DFT results

compound & symmetry & method & DOS near EF (about ±0.4 eV) [states/eV per atom] \\
\hline
Co3NiSi8 & I4/mmm, No. 139 & LDA & 0.278 \\